PBEsol gives NbNi3 in Pmmn (+0.8% biaxial strain in the (010) plane) an average DOS within approximately ±0.2 eV of the Fermi level of 0.653 states/eV per atom, a strain energy of 2.029 meV per atom and a mean in-plane stress σ_∥ (positive = tensile) of 3.386 GPa.
HSE06 gives LiSb3O4Cl2 in Amm2 (+3% biaxial strain in the (100) plane) a volume of 17.5 Å3/atom.
LDA predicts that Zn2MgC3N6 in C2/m, no. 12 (remark: doubtful: it includes the strain energy of another functional's geometry) has a MgCN2–ZnCN2 mixing energy (R-3m endmembers as reference) of 2.291 meV per atom.
PBEsol gives rock salt InN in Fm-3m, no. 225 (-1% uniaxial strain along [111]) a minimum optical phonon frequency ω_min at the Γ point (imaginary modes negative) of 277.3 cm^-1.